Computed values

compound  case  functional  remark  result
clean ruthenium (0001) surface  reaction [C2H3O2]* + Hf(OtBu)4 → OtBu* + [C2H3O2]Hf(OtBu)3* (Hf(OtBu)4 = tetrakis(tert-butoxo)hafnium) at a full inhibitor layer of acetic acid (bound by AcOH → C2H3O2* + ½ H2; 7.6 per nm²), less one molecule per cell,, surface cell area 1.57 nm²  r²SCAN+rVV10  not checked against measurements; from a constrained structure, not a true saddle  energy of the transition state with respect to the separated reactants 4.11 eV; surface reaction barrier starting from the adsorbed state 4.87 eV
densified a-SiO2  reaction Si-O + H2O → Si-OH + H-O of one molecule with one Si-O bond, attack at the Si of one SiO4 unit, 1.61 Å bond taken as typical, leaving O shared by 2 Si with a bridging angle of 143°  r²SCAN+rVV10  barely checked against measurements; the glass is a bond-switching model; probably about 0.2 eV too low, to judge by coupled cluster on molecules  saddle-point energy (isolated molecule + pristine glass taken as zero) 1.59 eV
amorphous Si3N4 with 4.3 NH2 and 4.3 NH per nm²  reaction [C5HF6O2]* + Ru(tmm)(CO)3 → [C5HF6O2]Ru(tmm)(CO)2* + CO (Ru(tmm)(CO)3 = tricarbonyl(trimethylenemethane)ruthenium) at a full inhibitor layer of hexafluoroacetylacetone (enol) (bound by Hhfac + NH2* → C5HO2F6* + NH3; 1.7 per nm²), 1.16 nm² cell  optB88-vdW//r²SCAN+rVV10  not checked against measurements; its edge-sharing tetrahedra may be unusually reactive; one patch of a glass that a learned potential made; the slab has a lower form  energy of the transition state with respect to the separated reactants 1.36 eV; surface reaction barrier starting from the adsorbed state 2.05 eV; energy of the adsorbed products relative to the separated reactants 1.10 eV; overall reaction energy, separated reactants to separated products 1.10 eV
Al2O3 with an amorphous structure  reaction Al-O + H2 → Al-H + H-O of one molecule with one Al-O bond, one site selected for a low-lying transition state and product, d(Al–O) = 1.83 Å, ∠Al–O–Al = 118° and 148° involving this bond, attacked Al with 5 O neighbors, leaving O with 3 Al  rev-vdW-DF2 on r²SCAN+rVV10 geometries  barely checked against measurements; a learned potential made the glass; other bonds change too; probably about 0.2 eV too low, to judge by coupled cluster on molecules; the search is unsure in glasses with a metal; includes a lasting rearrangement of the glass  saddle-point energy (isolated molecule + pristine glass taken as zero) 0.59 eV
amorphous HfO2 with 6.7 OH per nm²  reaction O-[C3H9Si]* + MoCl5 → O-MoCl4* + [C3H9Si]Cl at a full inhibitor layer of (dimethylamino)trimethylsilane (bound by SiMe3(NMe2) + H* → SiC3H9* + C2H7N; 2.5 per nm²), 1.19 nm² cell  HSE06-D3(BJ)//r²SCAN+rVV10  not checked against measurements; an unconfirmed saddle; one patch of a glass that a learned potential made; other bonds change too  energy of the transition state with respect to the separated reactants 0.44 eV; surface reaction barrier starting from the adsorbed state 1.38 eV
clean tungsten (110) surface  reaction Mo(C6H6)2 → Mo(C6H6)* + C6H6* at a full inhibitor layer of acetylacetone (enol) (bound by Hacac → C5H7O2* + ½ H2; 2.7 per nm²), surface cell area 1.48 nm²  rev-vdW-DF2//r²SCAN+rVV10  not checked against measurements; a structure isn't fully relaxed; from a constrained structure, not a true saddle; the inhibitors move aside, over an unknown barrier  energy of the transition state with respect to the separated reactants 5.54 eV; surface reaction barrier starting from the adsorbed state 6.10 eV; inhibitor-induced shift in transition-state energy (inhibited minus uninhibited surface, each at its best site) 8.66 eV
clean molybdenum (110) surface  reaction MoO2Cl2 → MoO2Cl* + Cl* at a full inhibitor layer of acetylacetone (enol) (bound by Hacac → C5H7O2* + ½ H2; 3.3 per nm²), surface cell area 1.54 nm²  rev-vdW-DF2//r²SCAN+rVV10  not checked against measurements; an unconfirmed saddle  energy of the transition state with respect to the separated reactants 0.67 eV